Computed values

- RhPt3 [Pm-3m, cubic], ε_biax = -1.2% in the (001) plane: r2SCAN-L density of states within about 0.2 eV of the Fermi level 1.847 states/eV per atom, mean Fermi velocity 3.288 10⁵ m/s, energy relative to the unstrained cell 3.992 meV/atom, mean in-plane stress, positive in tension -3.633 GPa
- Ti5Au [P4/mmm]: optB88-vdW density of states within about 0.2 eV of the Fermi level 1.231 states/eV per atom
- Ru3Ni [P4/mmm, tetragonal]: MS-B86bl density of states within about 0.2 eV of the Fermi level 1.297 states/eV per atom, mean Fermi velocity 3.951 10⁵ m/s
- LaPt2Al2 [P4/nmm, tetragonal]: rev-vdW-DF2 density of states within about 0.2 eV of the Fermi level 0.789 states/eV per atom
- tetragonal SrCuO2: MN15-L density of states within about 0.2 eV of the Fermi level 0.165 states/eV per atom, mean Fermi velocity 7.280 10⁵ m/s
- Ti2CoRuSi2 [R3m, rhombohedral]: GGA-PBEsol density of states within about 0.2 eV of the Fermi level 0.705 states/eV per atom
- FeCo5Ga2 [I4/mmm, tetragonal]: GGA-PBEsol density of states within about 0.2 eV of the Fermi level 0.916 states/eV per atom, spin polarisation near the Fermi level -56.53 %, largest spin moment on one atom 2.687 μB
- PuSn [Fm-3m]: LDA (remark: not the ground state) density of states within about 0.2 eV of the Fermi level 5.427 states/eV per atom, mean Fermi velocity 1.030 10⁵ m/s, spin polarisation near the Fermi level 73.31 %, elastic constant C11 167.6 GPa, elastic constant C12 7.20 GPa, elastic constant C44 -9.02 GPa
- VCoGe2 [P4/nmm]: r²SCAN density of states within about 0.2 eV of the Fermi level 0.695 states/eV per atom
- Sc4GaC2Bi [P-6m2, hexagonal], keeping the Sc4GaC2Sb lattice: r²SCAN density of states within about 0.2 eV of the Fermi level 0.259 states/eV per atom, shear modulus (Hill average) 65.89 GPa, Young's modulus (Hill average) 163.9 GPa, elastic constant C11 210.4 GPa, elastic constant C12 73.09 GPa, elastic constant C13 48.39 GPa
- Ti6Sb2O [C2/m, monoclinic]: HSE density of states within about 0.2 eV of the Fermi level 0.573 states/eV per atom
- TaZnPd6 [P-6m2]: r²SCAN density of states within about 0.2 eV of the Fermi level 0.277 states/eV per atom
- Sc2CoAl4Ge2 [I4/mmm, tetragonal], ε_biax = -1.2% in the (100) plane: r2SCAN+SOC density of states within about 0.2 eV of the Fermi level 0.238 states/eV per atom
- TiMo2Al2 [P4/mbm, tetragonal], ε_biax = -3.6% in the (110) plane: HSE density of states within about 0.2 eV of the Fermi level 0.185 states/eV per atom, energy relative to the unstrained cell 53.71 meV/atom, mean in-plane stress, positive in tension -16.49 GPa
- La3Mg4Y [P4/mmm, tetragonal]: rMS-RPBEl density of states within about 0.2 eV of the Fermi level 0.978 states/eV per atom
- TiNb4C4 [I4/m], -2% uniaxial strain along [110]: HSE03 density of states within about 0.2 eV of the Fermi level 0.357 states/eV per atom
- Pt4NiCu3 [P4/mmm]: rVV10 density of states within about 0.2 eV of the Fermi level 0.918 states/eV per atom, spin polarisation near the Fermi level -30.79 %, largest spin moment on one atom 0.868 μB
- LaCuO3 [R-3c, rhombohedral]: GGA-PBEsol density of states within about 0.2 eV of the Fermi level 0.269 states/eV per atom
- Co4Rh [I4/m, tetragonal], under 4 GPa pressure: LDA density of states within about 0.2 eV of the Fermi level 1.797 states/eV per atom, spin polarisation near the Fermi level -4.87 %, largest spin moment on one atom 1.440 μB
- Ta3Au [Cmmm, orthorhombic], under 8 GPa pressure: TPSS density of states within about 0.2 eV of the Fermi level 0.753 states/eV per atom, mean Fermi velocity 4.163 10⁵ m/s
- La5As4Bi [R-3m, rhombohedral]: HSE density of states within about 0.2 eV of the Fermi level 0.102 states/eV per atom
- WNb2S4Se2 [P3m1], +1.5% biaxial strain in the (0001) plane: rev-vdW-DF2 density of states within about 0.2 eV of the Fermi level 0.695 states/eV per atom, energy relative to the unstrained cell 6.044 meV/atom, mean in-plane stress, positive in tension 3.180 GPa
- PdAu [R-3m]: GGA-PBEsol density of states within about 0.2 eV of the Fermi level 0.709 states/eV per atom, mean Fermi velocity 4.848 10⁵ m/s
- Y2SnC [P63/mmc, hexagonal], -2.4% uniaxial deformation along [11-20]: TM density of states within about 0.2 eV of the Fermi level 0.374 states/eV per atom